Calculated properties

formula & symmetry & case & theory & remark & result \\
\hline
(10$\bar{1}$0)-oriented Ge1 Hf3 Si2 Ti3 surface & No. 189 & slab thickness = 12.1 Å & HSE06 hybrid DFT & - & workfunction 3.85 eV \\
NbTi2Si3C6 & P3m1 & neutral Si vacancy (site 2 of 3), 48-atom cell, from the pure elements & MACE-MPA-0 (machine-learned potential) & - & E$_{form}$ 5.12 eV \\
NiAgCu2In8 & C222 & Cd substituting for Cu (next to 8 In and 2 Ni), 1 in 6 & r2SCAN meta-GGA & - & energy of substitution 0.47 eV \\
Ge1 Li2 Pb1 S3 Se1 & No. 8 & neutral germanium antisite on the lead site (Ge$_{Pb}$), 32-atom supercell & r2SCAN meta-GGA & - & mean outward displacement of first-shell atoms from the defect site -0.026 Å; largest displacement magnitude among host-lattice atoms 0.404 Å \\
Hf1 Se1 Te1 & No. 164 & isolated sheet, 2 layers thick & r2SCAN+D3(BJ) & - & electron affinity χ 4.77 eV \\
HfZrTi3N5 & R3m & neutral Ti-on-Hf antisite, 40-atom cell & r2SCAN meta-GGA & - & density of states within about 0.4 eV of the Fermi energy 0.395 states/eV per atom \\
Ag1 Cu1 S4 Sb2 & No. 31 & - & PET-MAD-S 1.6 (machine-learned potential) & - & Voigt–Reuss–Hill shear modulus 18.34 GPa; polycrystalline Young's modulus (Hill) 47.33 GPa; ω$_{max}$(Γ) of the simulation cell 331.0 cm-1; CuSbS$_{2}$–AgSbS$_{2}$ mixing energy (Pnma endmembers as reference) 5.538 meV atom⁻¹; Voigt-Reuss-Hill Poisson ratio ν$_{VRH}$ 0.291; speed of sound (longitudinal, polycrystalline) 3.515 km/s \\
(110)-oriented Fe4 Ge1 surface & No. 87 & slab thickness = 8.7 Å & SevenNet-l3i5 (machine-learned potential) & - & E$_{surf}$ 2.13 J m⁻² \\
Mo1 N4 Ta3 & No. 10 & boron atom occupying a nitrogen lattice site (B$_{N}$) (next to 1 Mo and 5 Ta), 1 in every 16 substituted & r2SCAN meta-GGA & - & energy of substitution 1.78 eV \\
Pd5 Si1 & No. 63 & neutral palladium vacancy (V$_{Pd}$) (next to 10 Pd and 3 Si), 36-atom cell, Pd-rich growth conditions & MACE-MPA-0 (machine-learned potential) & - & E$_{form}$ 1.37 eV \\
Hf2VS4Te2 & - & neutral S vacancy (next to 1 Hf and 2 V) in a sheet, 27-atom cell, from the pure elements & r2SCAN meta-GGA & doubtful & E$_{form}$ 1.60 eV \\
NaCd4As3 & R-3m & Mg substituting for Cd (3-fold site), 1 in 16 & r2SCAN meta-GGA & - & cell parameter a 4.472 Å; lattice parameter c 33.96 Å; doped-site bond distance d$_{avg}$, averaged over the 3 nearest neighbours 2.637 Å; ΔV$_{atom}$/V$_{atom}$ -0.213 % \\
Hf3PtCu2Zn3 & P-62m & Cd substituting for Zn, 11.1% Cd & DFT (PBEsol) & - & density of states within about 0.4 eV of the Fermi energy 0.689 states/eV per atom \\
BaPd2Al5 & Immm & (010) surface, 11.0 Å film & r2SCAN+SOC & - & workfunction 3.47 eV \\
(001)-oriented O5 Sc2 Ti1 surface & No. 63 & slab thickness = 10.0 Å & HSE06 hybrid DFT & - & calculated energy band gap 5.26 eV \\
Zn2TiSnO6 & R3 & - & PET-MAD-S 1.6 (machine-learned potential) & - & bulk modulus B$_{0}$ 194 GPa \\